4H-SiC [P63mc], Ta on Si's site, 4H polytype, charge -1, spin 1, on the quasi-cubic site of Si, about C3v symmetry by PBEsol on HSE06 geometries => sum of C atomic spin populations 0.53 electrons, sum of Si atomic spin populations 0.64 electrons, sum of Ta atomic spin populations 0.83 electrons